First-principles data

crystal; symmetry; functional; result
Sn4S6TeSe; P3m1; rVV10; bulk modulus B0 34 GPa
CdAl2Se4; Cccm; r2SCAN meta-GGA; formation energy -0.81 eV atom⁻¹